DFT results

otherwise H-covered Ge(110), band of the wag of BH2 bonded to two Ge (one mode per cell) at the reacting site after the step B2H6(g) → BH3* + BH3(g) (at two bonded surface atoms (bare Ge and bare Ge)), 1.4 nm² cell / rev-vdW-DF2 (remark: the product may have lower forms) / harmonic vibrational frequency 629 cm⁻¹
NH$_2$NH on the Ru(10-15) surface at a p-cymene precoverage of 0.6 molecules nm⁻², 1.69 nm² cell, cymene: p-cymene / rev-vdW-DF2 (remark: the search may have missed a lower arrangement of the layer) / net adsorbate charge (Bader partitioning of the electron density) -0.32 e / adsorption-induced work function change -0.27 eV / ω$_{max}$ of the adsorbate (harmonic) 3311 cm⁻¹
S_O near the interface of monolayer MoS$_2$ capped with amorphous HfO$_2$, 6.0 Å into the amorphous HfO2 from interface 1, at a site bonded to 3 Hf / r2SCAN+rVV10 (remark: one site in one model; a metastable level in HSE06; the same calculation in HSE06 missed its lab check) / thermodynamic charge transition level ε(+2/+1) relative to the valence band maximum of monolayer MoS$_2$ 1.12 eV / thermodynamic charge transition level ε(+1/0) relative to the valence band maximum of monolayer MoS$_2$ 0.18 eV
diamond cubic Si (space group Fd-3m), complex of a Ni interstitial and B on a lattice site (Ni$_{\mathrm{i}}$–B$_{\mathrm{Si}}$), charge 0, spin 1/2, about Cs symmetry, nucleus: Ni with 1 B at 2.10 Å and 7 Si at 2.44 to 2.77 Å, part of the defect and with the most spin / PBEsol on HSE06 geometries (remark: not checked against measurements; another electronic state than HSE06's) / ⁶¹Ni quadrupole coupling constant -2.27 MHz
aqueous-phase deprotonation reaction [Sc(H$_3$SiO$_4$)(H$_2$O)$_5$]²⁺ → [Sc(H$_3$SiO$_4$)(OH)(H$_2$O)$_4$]⁺ + H⁺, ligand, in any protonation state: silicate / r2SCAN-D4/SMD//B3LYP-D4 with no outer waters and a literature proton hydration energy (remark: the same calculation in ωB97M-V/SMD missed its lab check; the method's mean absolute error on like measurements is 4.0 log units; a structure keeps a stray imaginary mode) / pK_a at 25 °C 2.8
cyclo[C(CH3)(O)CHCCCH] adsorbed on Rh(100) / r2SCAN+rVV10//rev-vdW-DF2 (remark: the same calculation in rev-vdW-DF2 missed its lab check) / formation energy E$_f$ with respect to gaseous CH$_4$, H$_2$O and H$_2$ 6.75 eV
baddeleyite (ZrO$_2$), complex of a substitutional Si impurity at the Zr site and a substitutional Ga impurity at the Zr site (SiZr–GaZr), charge 0, spin 1/2, about C1 symmetry, nucleus: O with 1 Si at 1.64 Å, 1 Ga at 2.04 Å and 1 Zr at 2.19 Å, 4.25 Å from the atom with the most spin / HSE06 (remark: a lower, rearranged state exists) / ¹⁷O principal hyperfine coupling constant (smallest in magnitude) 0.20 MHz / oxygen-17 hyperfine interaction tensor eigenvalue with the middle absolute value 0.28 MHz / ¹⁷O principal hyperfine coupling constant (largest in magnitude) -11.0 MHz / core-polarization contribution to the ¹⁷O isotropic hyperfine coupling constant 3.01 MHz
wurtzite AlN (space group P6$_3$mc), complex of a substitutional Mg impurity at the Al site and a substitutional Ge impurity at the Al site (MgAl–GeAl), charge -1, spin 1/2, about C1 symmetry, nucleus: Al with 4 N at 1.86 to 1.91 Å, 3.15 Å from the atom with the most spin / PBEsol on HSE06 geometries (remark: this charge is never the stable one) / e²qQ/h of ²⁷Al 2.28 MHz / atomic spin population (Voronoi partitioning) 0.009 electrons
O$_3$ on pristine WC(0001) with an outermost W layer, coverage 1.14 per nm², reacted: split into 3 × O (on W), 2 O-O bonds opened / r2SCAN+rVV10 / nonlocal dispersion contribution to the adsorption energy -0.32 eV
hexagonal La$_2$O$_3$, complex of a substitutional Zr impurity at the La site and a substitutional Si impurity at the La site (ZrLa–SiLa), charge +1, spin 1/2, about Cs symmetry, nucleus: Zr with 5 O at 2.04 to 2.45 Å and 1 Si at 3.09 Å, part of the defect and with the most spin / DD-PBE0 on HSE06 geometries (remark: hardly checked against measurements for such a metal; this charge is never the stable one; much of the isotropic part may be the PAW potential's error; the isotropic part is numerically unsure by about 3 MHz; the orbital term is left out, and may be large; the isotropic part lacks core polarization) / ⁹¹Zr Fermi contact term A$_{iso}$ -212 MHz
a-In–Ga–Zn–O with cation ratio In:Ga:Zn = 5:1:3, O atom (bonded to 4 In; 2.78 Å from the defect) (the higher in coupling of 2 such) at an O vacancy (charge 0; the missing O was bonded to 4 In; nearest metals In at 1.8 Å, In at 1.9 Å, In at 1.9 Å, In at 3.6 Å and In at 3.7 Å) / LAK on r2SCAN geometries (remark: such values missed their lab check; a learned potential made the glass) / ¹⁷O quadrupolar coupling constant C_Q 2.16 MHz
β-Ga$_2$O$_3$, substitutional Se impurity at the O site (SeO), charge +1, spin 1/2, on the O site with 3 Ga at a mean 1.91 Å, about C1 symmetry, nucleus: Ga with 3 O at 1.81 to 1.83 Å and 1 Se at 2.32 Å, 2.32 Å from the atom with the most spin / HSE06 (remark: this charge is never the stable one; the isotropic part lacks core polarization) / Fermi contact term for ⁶⁹Ga -41.1 MHz / dipolar hyperfine coupling T(⁶⁹Ga) (A∥ = A$_{iso}$ + 2T) -1.40 MHz
clean β-Si$_3$N$_4$(0001) surface, Ge atom (bonded to 4 H) of intact adsorbed GeH4, coverage 0.67 per nm² / r2SCAN ΔSCF on r2SCAN+rVV10 geometries (remark: its lab check passed, but had no case like this; the surface is metastable, as it has a lower form; a 3p hole stands in for the 3d one; at best metastable, as a reacted form is lower) / Ge 3d5/2 core ionization energy (relative to the vacuum level of the surface with no adsorbate, calibrated using one experimental peak) 36.58 eV
wurtzite ZnO (space group P6$_3$mc), substitutional Pd impurity at the Zn site (PdZn), charge +1, 3 unpaired electrons, no free-carrier scattering, averaged over directions / HSE06 (partly with r2SCAN force constants) + T-matrix and Boltzmann transport (remark: the same calculation in r2SCAN missed its lab check on dopants that give free carriers; the defect's scattering is probably a little low; leaves out scattering by the defect's spin or reorientation) / defect concentration giving Δκ$_L$/κ$_L$,0 = −10% at 300 K 2.2e+19 cm^-3 / defect concentration giving Δκ$_L$/κ$_L$,0 = −50% at 300 K 4.1e+20 cm^-3
(Ge, Sn)-codoped t-ZrO$_2$ (P42/nmc) with dopants on 3.12% and 3.12% of cation sites, respectively, stress-free, one quasi-random Zr30GeSnO64 cell / HSE06 (remark: not checked against measurements) / shortest pseudocubic lattice parameter 5.070 Å / middle pseudocubic lattice parameter 5.072 Å / longest edge of the pseudocubic cell 5.216 Å
amorphous GaZnO_x (Ga/Zn = 2/1), O atom (bonded to 2 Ga and 2 Zn; 3.81 Å from the defect) at an O vacancy with one H 2.6 Å away (charge -1; as H on metal; the missing O was bonded to 3 Ga; the metals nearest to the vacant site are Ga at 1.4 Å, Ga at 1.6 Å, Ga at 2.2 Å, Ga at 3.4 Å and Zn at 3.4 Å) / r2SCAN (remark: such values missed their lab check; a learned potential made the glass; metals trap two of the electrons) / ¹⁷O quadrupolar coupling constant C_Q 3.76 MHz / η$_Q$ 0.71
freestanding HfO$_2$ membrane with (001) faces and 6 cation layers, derived from the monoclinic P21/c polymorph, 2×1 cell, bare, doped with 2 In for Hf and 1 O vacancy per 53 Å² cell, dopants in the second cation layer / PBEsol on r2SCAN+rVV10 geometries (remark: the same calculation in r2SCAN+rVV10 missed its lab check) / In segregation energy from the middle of the slab, negative values favourable -0.124 eV per In
C on Ga's site with added H near the interface of SiO2 on the polar faces of GaN, 3.7 Å into the GaN from interface 1, the Ga face, (0001), of GaN against SiO2 / r2SCAN (remark: one site in one model; a metastable level in HSE06; the passivant doesn't stay bonded at the defect; the same calculation in HSE06 missed its lab check) / energy of the +2/+1 transition level relative to the valence-band edge of GaN 1.52 eV / energy of the +1/0 transition level relative to the valence-band edge of GaN 1.03 eV
diffusion of the pair of substitutional P and a vacancy on Ni sites along the Σ5 (310)[001] symmetric tilt grain boundary in CsCl-type NiAl / RPBE (remark: not checked against measurements; a path might leave an antisite behind; a lower path may exist) / migration energy barrier in the [1-30] direction 3.50 eV / lowest-direction migration energy relative to bulk -0.67 eV / migration barrier in the easiest direction minus the bulk's, plus the segregation energy -2.57 eV
cubic GaSb, substitutional Bi impurity at the Ga site (BiGa) / DD-RSH-CAM / minimum stable charge state 0.00 e
OsAl (space group Pm-3m), dissolved In, rich limits set by the pure elements or spontaneous vacancies, ignoring other compounds / PBEsol on r2SCAN geometries (remark: the same calculation in r2SCAN missed its lab check; this route is in doubt) / equilibrium activation energy for diffusion by the Os vacancy mechanism, relative to its most stable site (Os-rich limit) 4.30 eV / equilibrium activation energy Q for diffusion via Al vacancies in the Os-rich limit, measured from its lowest-energy site 6.55 eV / equilibrium activation energy Q for diffusion via Os vacancies in the Al-rich limit, measured from its lowest-energy site 3.59 eV / equilibrium activation energy for diffusion by the Al vacancy mechanism, relative to its most stable site (Al-rich limit) 8.66 eV
the aqueous cleavage of the Si-O bond of Si(OH)3-OB(OH)2 (a cluster model of borosilicate glass) by water (helped by NH3), 3 further explicit waters, etchant at 1 mol/L, associative path / LC-ωPBE-D3(BJ)/SMD//B3LYP-D4 (remark: this method missed its lab check; the change with temperature is unreliable) / log₁₀(k$_{TST}$/s⁻¹) per bond (80 °C, [etchant] = 1 M) 3.1
adlayer of CH on Al/Cu-terminated θ-CuAl$_2$(101), 1.41 nm² cell / r2SCAN+rVV10//rev-vdW-DF2 (remark: not checked against measurements) / ΔE$_f$ per adsorbate at 0.7 nm^-2 vs. CH$_4$(g) and H$_2$(g), mean 1.73 eV / ΔE$_f$ per adsorbate at 2.1 nm^-2 vs. CH$_4$(g) and H$_2$(g), mean 1.65 eV
isolated Co adatom at a close-packed step edge of Ta(110) / transition-state theory on r2SCAN+rVV10 with PBEsol's prefactor (remark: this method missed its lab check on barriers; functionals disagree on its spin; the slab's magnetism may be an artefact) / jump rate per path over the step edge to the lower terrace at 25 °C 5.9e-09 s⁻¹ / jump rate per path over the step edge to the lower terrace at 100 °C 8.3e-05 s⁻¹ / jump rate per path over the step edge to the lower terrace at 250 °C 4.5 s⁻¹ / jump rate per path over the step edge to the lower terrace at 400 °C 1900 s⁻¹
unsaturated Ga bond with As_2O back-bonds near the interface of Al$_2$O$_3$ on cation-terminated In$_{0.5}$Ga$_{0.5}$As(001), 0.5 Å into the In0.5Ga0.5As from interface 2, the lower cation-terminated (001) face of In0.5Ga0.5As against Al2O3, total charge 0, reaction: among the atoms of Ga-H + H′2, a step that breaks In-H and H-H and forms Ga-H, In-O and H-H / HISS (remark: one path at one site in one model; the reactants have a lower arrangement; not checked against measurements) / reaction energy ΔE$_r$ (E$_{FS}$ − E$_{IS}$) -0.65 eV
hexagonal 2H-MoS$_2$ (P63/mmc) with S sites 2.08% occupied by I (7.7×10²⁰ dopants/cm³), bulk layered crystal, periodic array of neutral dopants, at the undoped r2SCAN+rVV10 lattice, no spin-orbit coupling / r2SCAN on r2SCAN+rVV10 geometries (remark: not checked against measurements; its carriers are neither clearly free nor bound) / magnetic moment per impurity atom 0.59 μ_B / on-site magnetic moment of iodine 0.03 μ_B / magnetic moment μ$_{NN}$ on the neighbors of I 0.42 μ_B
amorphous InZnO_x (In/Zn = 2/1), O atom (bonded to 2 In and 2 Zn at 1.93 to 2.30 Å), defect-free, quenched sample 8 / LAK on r2SCAN geometries (remark: such values missed their lab check; a learned potential made the glass; the sign means little, as η is near 1) / ¹⁷O quadrupolar coupling constant C_Q 2.55 MHz
S in place of one Mo atom 2.5 Å below the Mo(111) surface / BEEF-vdW on rescaled rev-vdW-DF2 geometries (remark: the same calculation in rev-vdW-DF2 missed its lab check on pure metals) / energy to replace one molybdenum atom with sulfur, using gaseous H$_2$S minus H$_2$ as the source and solid molybdenum as the sink 1.61 eV / energy of segregation from the corresponding site 5.2 Å deep to this site (negative if favorable) -0.02 eV
first intermediate in the aqueous cleavage of the Ge-N bond of GeF3-NHGe(OH)3 (a cluster model of the oxidised surface of a nitride of Ge) by HF2⁻, 3 further explicit waters, etchant at 1 mol/L, associative path; at this point: adduct / ωB97M-V/SMD//B3LYP-D4 / Wiberg bond index (WBI) for the Ge-N bond to the departing group 0.83 / IAO charge on the central Ge atom 1.83 e / IAO charge on the leaving N -1.09 e / WBI(Ge–O, new bond) 0.56
MgO (space group Fm-3m), N on O's site, charge -1 / HSE06 (partly with r2SCAN force constants) + T-matrix (remark: not checked against measurements; the defect's scattering is probably a little low; a charged defect's resonance can depend on the cell's size) / lowest resonance frequency in phonon scattering from the phase shifts, including broad resonances 9.7 THz
clean Cu(111), C atom (bonded to N and 3 C; one of 2 alike) of intact adsorbed Mo(NtBu)2(NMe2)2, coverage 0.67 per nm² / PBEsol ΔSCF on r2SCAN+rVV10 geometries (remark: its lab check passed, but had no case like this) / C 1s BE (vs. E$_F$, one-point calibration to experiment) 286.27 eV
Si vacancy near the Al$_2$O$_3$/Si(001) interface, 8.6 Å into the Si from interface 2, the lower (001) face of Si against Al2O3, at a site bonded to 4 Si / TASK (remark: one site in one model; one charge is only metastable; a nearby site is lower; a lower state of another sort isn't counted; not converged with the cell's size; the same calculation in HSE06 missed its lab check) / E(-2/-3) − E$_V$, with E$_V$ of Si 1.40 eV